DFT results

## O vacancy with 2 Al in place of Hf and Zr beside it near the interface of orthorhombic Hf0.5Zr0.5O2(100) on amorphous SiO2, 0.3 Å into the orthorhombic Hf0.5Zr0.5O2 from interface 1
r²SCAN results
remark: one site in one model; shallow levels aren't counted
equilibrium defect charge state for E_F at the orthorhombic Hf0.5Zr0.5O2 VBM: 2 e
stable charge q for E_F at the CBM of orthorhombic Hf0.5Zr0.5O2: -2 e